Task: estimate the rev-vdW-DF2 result for the reaction Ru(tmm)(CO)3* → Ru(tmm)(CO)2* + CO* on Ru(0001) precovered with 3.1 tmm per nm² (1.59 nm² cell, tmm: trimethylenemethane) (remark: this method missed its lab check on clean surfaces' barriers; getting through the layer probably has a higher barrier).
Answer: forward activation barrier from the adsorbed reactant 0.94 eV and apparent activation energy relative to the gas-phase reactant 0.47 eV

Q: What does r²SCAN+rVV10//rev-vdW-DF2 give for the reaction MoO(PhEt)* → MoO* + PhEt* on Mo(321) (PhEt: ethylbenzene) (remark: the same calculation in rev-vdW-DF2 missed its lab check)?
A: The forward activation barrier from the adsorbed reactant is 0.82 eV.

Task: estimate the RPBE//rev-vdW-DF2 result for CH2CHC(O)CHCHCHC(a) → CH2CHC(O)CHCCHC(a) + H(a) on the Rh(111) facet.
Answer: forward activation barrier from the adsorbed reactant 0.68 eV

Task: estimate the rev-vdW-DF2 result for the formation of Mo(NH3)Br3* and Br* from Mo(NH3)Br4* on the Mo/N-terminated β-Mo2N(001) slab (remark: this method missed its lab check; further bonds break past the saddle).
Answer: forward activation barrier from the adsorbed reactant 0.17 eV